{"formula": "KRuF4", "sg": "Cmcm", "xc": "r2SCAN", "ΔEf [eV atom⁻¹]": -2.28}
{"formula": "AlB2-type ZrB2", "sg": "P6/mmm", "xc": "r2SCAN", "ΔEf [eV atom⁻¹]": -1.06, "experiment": "formation enthalpy = -322.59 kJ/mol (298 K)"}
{"formula": "monoclinic Fe3GeO6", "sg": "#9", "xc": "r²SCAN+U", "calculated band gap [eV]": 0.70}
{"formula": "monoclinic Ir2NbHfSi2", "sg": "#11", "xc": "r2SCAN", "ΔEf [eV atom⁻¹]": -1.05}
{"formula": "rhombohedral perovskite cesium germanium chloride", "xc": "r²SCAN+rVV10", "volumetric mass density [g/cm^3]": 3.37, "energy relative to competing phases [meV/atom]": -16, "cohesive energy [eV atom⁻¹]": 3.35, "experiment": "CsGeCl3 (hexagonal): density = 3.15 g/cm³ (298 K)"}
{"formula": "rhombohedral UBa3Sb3", "sg": "#161", "xc": "PBE", "ΔEf [eV atom⁻¹]": -0.79}
{"formula": "PbLuAuSe3", "sg": "C2/m", "xc": "rev-vdW-DF2", "ΔEf [eV atom⁻¹]": -0.89}
{"formula": "layered RhLiO2", "sg": "#166", "xc": "PBE", "ΔEf [eV atom⁻¹]": -1.22}
{"formula": "Heusler TiMnCo2", "sg": "Fm-3m", "case": "transition: Curie", "xc": "PBE force theorem, Monte Carlo", "TC from force-theorem Jij [K]": 966}
{"formula": "tetragonal Co2K2Sb2Cl", "sg": "#139", "xc": "r2SCAN", "calculated band gap [eV]": 0.00}
{"formula": "trigonal Ta2CTe2", "sg": "#164", "xc": "r²SCAN+rVV10", "ΔEf [eV atom⁻¹]": -0.56}
{"formula": "tetragonal barium calcium tungstate", "sg": "#87", "xc": "r2SCAN", "volumetric mass density [g/cm^3]": 6.66, "energy relative to competing phases [meV/atom]": -69, "cohesive energy [eV atom⁻¹]": 6.19}
{"formula": "orthorhombic CuCs2P", "sg": "#63", "xc": "PBE", "V/N [Å3/atom]": 34.1}
{"formula": "LiBe6H13", "sg": "P21/c", "xc": "r2SCAN", "energy relative to competing phases [meV/atom]": 8}
{"formula": "Hg2IBr3", "sg": "P21", "xc": "r²SCAN+rVV10", "compression modulus [GPa]": 11}
{"formula": "WC-type rhenium monocarbide", "xc": "r2SCAN", "ΔEf [eV atom⁻¹]": 0.19}
{"formula": "monoclinic TaAgFr2Se4", "sg": "#5", "xc": "r²SCAN+rVV10", "magnetic moment [μ_B/atom]": 0.00}
{"formula": "tetragonal Fe4CaB4", "sg": "#86", "xc": "r2SCAN", "magnetic moment [μ_B/atom]": 0.00}
{"formula": "KInI4", "sg": "I41/amd", "xc": "r2SCAN", "ΔEf [eV atom⁻¹]": -1.00}
{"formula": "hexagonal Sn3Rh2Sc3", "sg": "#193", "case": "NSP calculation", "xc": "r2SCAN", "volumetric mass density [g/cm^3]": 7.34, "cohesive energy [eV atom⁻¹]": 4.71, "D(EF) [per eV per atom]": 0.627}
{"formula": "V2N", "sg": "Pnma", "xc": "r2SCAN", "V/N [Å3/atom]": 10.3}
{"formula": "HfCoAs", "sg": "F-43m", "xc": "r2SCAN", "volumetric mass density [g/cm^3]": 10.81, "energy relative to competing phases [meV/atom]": -50, "cohesive energy [eV atom⁻¹]": 5.47}
{"formula": "monoclinic FeLu3Na2K2O8", "sg": "#12", "xc": "r²SCAN+U", "magnetic moment [μ_B/atom]": 0.00}
{"formula": "SiO2", "sg": "Cmc21", "xc": "DD-r²SCANH", "calculated band gap [eV]": 11.09, "experiment": "SiO2 (amorphous, fused silica): band gap = 8.9 eV"}